zinc-blende InN, (110) surface, 7.1 Å thick film / PBEsol / mean distance to the nearest neighbour: 2.098 Å / distance between the film's outermost nuclei: 5.380 Å / shortest distance between two atoms: 2.057 Å